(10-10) Ba$_{6}$NiCu surface (space group P-31c), d$_{slab}$ = 13.2 Å by BLYP => density of states within about 0.2 eV of the Fermi level 0.607 states/eV per atom
Y6GeTe3Se2 (space group C2/m) by r2SCAN+SOC => density of states within about 0.4 eV of the Fermi level 0.399 states/eV per atom